Calculated properties

When W26S53 in Pm, no. 6 is calculated with r2SCAN+D4, the exfoliation energy per unit area is 18.3 meV/Å², the monolayer ionization potential is 4.92 eV, the total magnetic moment per area of an isolated single layer is 0 μB per nm², the calculated bandgap difference ΔE_g (isolated layer minus bulk crystal) is -0.08 eV and the vacuum level difference across the freestanding monolayer is 0.06 eV. We ran AFQMC on cohesion (against r2SCAN) on yttrium zirconate (Y2Zr2O7) in P1, no. 1 and found that its AFQMC correction to the cohesive energy is 0.08 eV/atom. When TiTaNb4Mn9Sn5 in I-4, no. 82 is calculated with DFT-r2SCAN, the crystallographic density D_x is 8.43 g/cc, the formation energy with respect to competing phases is 45 meV atom⁻¹, the cohesive energy E_c is 4.29 eV/atom and the DOS at E_F is 0.52 per eV per atom. We ran DFT-r2SCAN on Al4O5 in P-3 and found that its magnetic moment per atom is 0.00 Bohr magnetons per atom.